DFT results

amorphous phase of TiSi₂O₆, one CO molecule, at one cell's bottleneck, in a ring of 2 Ti, 4 Si and 6 O atoms, centred 1.91 Å from the nearest atom of the undisturbed glass, closest contact O to O 2.55 Å, at the transition state by r²SCAN+rVV10 (remark: a learned potential made the glass) -> ω_harm of the guest (highest mode, fixed host) 2150 cm^-1, 2nd highest guest harmonic frequency in the frozen-host approximation 310 cm^-1, 3rd highest guest harmonic frequency in the frozen-host approximation 280 cm^-1, guest harm. vib. freq. (4th highest, glass fixed) 220 cm^-1, guest harm. vib. freq. (5th highest, glass fixed) 200 cm^-1